r2SCAN+rVV10 run on hydroxylated (101) surface of α-cristobalite SiO2, 4.9 OH nm⁻², all single silanols, reaction O-AlMe(OiPr)* + O3 → O-Al(OiPr)(OOOMe)* (oxidant's insertion; following O-H* + AlMe2(OiPr) → O-AlMe(OiPr)* + CH4; the grafted Al is bonded to one O and one OH of the surface), periodic surface cell, 1.63 nm² finished: transition-state interatomic distance of the Al–O bond made in the reaction = 2.24 Å, transition-state interatomic distance of the C–O bond made in the reaction = 3.39 Å, TS bond length of the Al–C bond that is cleaved = 1.96 Å, lower bound on the size of the imaginary frequency along the reaction coordinate at the TS = 36 cm^-1